Formula, Symmetry, System, Theory, Atomic volume [Å³/atom]
VTi₂SiC₄, P3m1, -, HSE12s, 11.7
Sc₆Sn₂O (scandium tin oxide), Fm-3m, -, HSE12, 19.8
Ti₂Mo₂C₃N, Cmmm, -, BEEF-vdW, 10.3
HfMoS3Te, P3m1, -, r²SCAN+rVV10, 21.7
SrSnF6, R-3m, -, DFT-r2SCAN, 13.7
Ga₂AlP₂As, I-4m2, -, r²SCAN+D3(BJ), 21.0
intermetallic Mg₂Nb₂Ti, I4/mmm, -, DFT-PBEsol, 18.5
SnSi₅ (tin silicide), I-4m2, [110] axis strained uniaxially by +1.2%, GFN1-xTB (tight binding), 23.5